When the elementary step C2H5* + * → C2H4* + H* on Ru(10-11) is calculated with r²SCAN+rVV10//rev-vdW-DF2 (remark: the same calculation in rev-vdW-DF2 missed its lab check), the E_a from the adsorbed reactant is 0.21 eV.
We ran rev-vdW-DF2 on the loss of one F atom from adsorbed MoOF3 to the Mo(110) surface, leaving MoOF2* and F*, at an oxygen precoverage of 10.7 atoms per nm² (1.12 nm² cell) (remark: this method missed its lab check on clean surfaces' barriers; the layer rearranges into a higher form than its reference, and a lower one may exist; the layer has a lower arrangement that the search missed) and found that its E_a from the adsorbed reactant is 0.78 eV.